Simulation summary

Task: estimate the r²SCAN+rVV10 result for MgSb$_{4}$Se$_{7}$ (P$\bar{3}$m1, no. 164).
Answer: net moment 0.0 μB/atom